Simulation summary

* ScAl (space group Pm-3m, #221), Co diffusing by the vacancy mechanism, on the Al sublattice, in a pair with one Al vacancy: PBEsol on r2SCAN geometries (remark: not checked against measurements; the whole cell distorts, so it may depend on the cell's size; an upper bound; activation energies built on it missed their lab check) migration barrier (in all three dimensions) 2.54 eV, top of the highest hop in which the guest moves (above the lowest guest-vacancy pair) 2.17 eV
* TaB2 (space group P6/mmm, #191), Mn diffusing by the vacancy mechanism, on the Ta sublattice, in a pair with one Ta vacancy: optB86b-vdW on r2SCAN geometries (remark: not checked against measurements; an upper bound; activation energies built on it missed their lab check) migration barrier (within the (001) plane) 4.93 eV, upper bound on the migration barrier (in all three dimensions) 6.94 eV, top of the highest hop in which the guest moves (above the lowest guest-vacancy pair) 1.89 eV